DFT results

Ag1 Al4 Co2 Ni1 [Pmm2, #25] by r²SCAN (remark: doubtful) => volume per atom 12.7 A^3/atom
Mg1 Si12, sheet by LDA => electron work function 4.63 eV
BiN9 [R-3] by rev-vdW-DF2 => me* 1.67 m₀
ordered Hf0.5Zr0.5TiAs [Cmcm, #63] by HSE06 (remark: doubtful: it includes the strain energy of another functional's geometry) => total energy with respect to the I4mm-ordered phase 0.069 meV per atom
CuMn3Ag2 [Pm] by GGA-PBEsol => average of the 12 shortest interatomic distances from the Cu site 2.721 Å
CrB-type tantalum monoboride by PET-MAD-S 1.6 (machine-learned potential) => formation energy per atom -0.89 eV per atom
Br6 Mg1 Sb1 Tl1 [P312, #149], 0.5 GPa by HSE06 => calculated electronic band gap 3.33 eV
Ba1 Hf1 Nb1 O6 Pb1 [P4_2/mmc, #131] by GGA-PBEsol (remark: doubtful: the average over energy may be far from the value at the Fermi level itself, and can even change the other way) => DOS within ~0.4 eV of EF 0.293 states/eV per atom